Calculated properties

crystal	space group	system	functional	remark	result
NbS	P3m1	Zr substituting for Nb, 1 in 18	DFT-PBEsol	-	D(E) averaged from about 0.4 eV below to about 0.4 eV above E_F 0.573 states/eV per atom
ordered In0.25Al0.75N	Amm2, No. 38	V_{Al}^{×} (site 1 of 2), 32-atom cell	DFT (LDA)	doubtful: the moment doesn't fit the electron count, so bands are partly filled on this k-mesh	net spin magnetization integrated over the cell 1.852 Bohr magnetons; largest local spin magnetic moment μ_spin 0.381 Bohr magnetons
AlC6RuTa8	P-6m2, No. 187	-	HISS	-	D(E) averaged from about 0.4 eV below to about 0.4 eV above E_F 0.279 states/eV per atom; Hill shear modulus 182.7 GPa; E_VRH 454.3 GPa; elastic modulus C11 564.6 GPa; elastic modulus C12 170.7 GPa; elastic modulus C13 168.2 GPa
N6Zn	C2, No. 5	-	DFT-HSE06	-	a-axis lattice constant 11.17 Å; cell parameter along the c axis 7.280 Å; cell angle beta (conventional cell) 116.2 °